DFT results

[DFT-PBEsol] Nb4SnC2P in P-6m2, In substituting for Sn, 1 in 4: DOS near EF (about ±0.4 eV) = 0.420 states/eV per atom
[DFT-PBEsol] WC-type NbN in P6̄m2, arsenic substituting for niobium, 1 out of 18: energy of substitution = 4.78 eV
[DFT (LDA)] monoclinic TeSe₂ in C2/m, two-dimensional (2D) nanosheet, layer number N = 1: CBM depth below vacuum = 4.17 eV
[DFT-HSE06] tetragonal CoRh₄ in I4/m: DOS near EF (about ±0.4 eV) = 0.701 states/eV per atom, spin polarization around the Fermi energy = 3.86 %, max. atomic spin moment ms = 2.538 Bohr magnetons